* ZrPdSi (space group Pnma), In substituting for Pd, 1 in 8: r2SCAN meta-GGA substitution energy 2.41 eV
* BaLaNiRuO$_{6}$ (space group #82), (100) face, 5.5 Å film: r²SCAN+rVV10 (remark: doubtful: the run may have ended in a false, metastable or unconverged electronic or spin state) largest spin moment on one atom 1.493 μB
* CsBeBr3 (space group Cmc21), Se substituting for Br (next to 2 Be), 1 in 18: DSH theoretical gap between filled and empty levels 3.885 eV, net spin moment of the cell 1 μB, largest spin moment on one atom 0.550 μB
* η2-AlCu (space group C2/m), In substituting for Cu (site 3 of 3), 1 in 15: BEEF-vdW density of states within about 0.4 eV of the Fermi level 0.239 states/eV per atom
* Pd$_{6}$AgSb (space group #123), cadmium-for-silver substitution, 1 in 4: TM (remark: doubtful: it includes the strain energy of another functional's geometry) substitution energy -0.93 eV
* B2 VRu, germanium-for-vanadium substitution, 1 in 16: r²SCAN+D3(BJ)-ATM (remark: doubtful) density of states within about 0.4 eV of the Fermi level 0.910 states/eV per atom, spin polarisation near the Fermi level 54.38 %, net spin moment of the cell 9.965 μB, largest spin moment on one atom 1.078 μB
* InGeBr$_{3}$ (space group #2), neutral germanium monovacancy, 30-atom cell, from the pure elements: DFT (PBEsol) defect formation energy 0.17 eV
* HfRuSi (space group #62), (010) face, 6.1 Å film: mBEEF density of states within about 0.2 eV of the Fermi level 0.592 states/eV per atom
* FeCoNi$_{2}$Pt$_{4}$ (space group #139): MACE-MPA-0 (machine-learned potential) shear modulus (Hill average) 91.95 GPa, Young's modulus (Hill average) 242.7 GPa, highest zone-centre vibration of the computed cell 239.8 cm⁻¹, Poisson's ratio (Hill average) 0.320, longitudinal speed of sound in a polycrystal 4.747 km/s, transverse speed of sound in a polycrystal 2.443 km/s
* Mg$_{2}$CdHgSe$_{4}$ (space group #8), (010) face, 4.3 Å film: HSE06 hybrid DFT surface energy 0.29 J/m²
* TaPt (space group #51): AM05 density of states within about 0.2 eV of the Fermi level 0.795 states/eV per atom, mean Fermi velocity 4.015 10⁵ m/s
* D019 Fe$_{3}$Sn, zinc-for-iron substitution, 1 in 18: r²SCAN+rVV10 (remark: doubtful: it includes the strain energy of another functional's geometry) substitution energy 0.34 eV